Crystal	Space group	Theory	Theoretical E_gap [eV]
BeIn2S4	Fd-3m	r²SCAN+rVV10	1.70
CdK2Se4Si	Pca21	HSE06	3.02